formula  system  method  remark  peak cross-section of the O K-edge absorption (1st of 3 peaks) [Mb]  peak cross-section of the O K-edge absorption (2nd of 3 peaks) [Mb]  peak cross-section of the O K-edge absorption (3rd of 3 peaks) [Mb]
low-density amorphous InGaZnO$_{4}$ (5.53 g/cm³)  O atom (neighbours Ga at 1.94 Å (which has 5 O), Zn at 2.02 Å (4 O), In at 2.11 Å (5 O), Zn at 2.27 Å (5 O)), defect-free, quenched sample 4, 1 eV broadening, energy scale calibrated to ZnO's measured peak  r²SCAN with a full core hole  not checked against measurements; a learned potential made the glass  0.86  0.94  0.48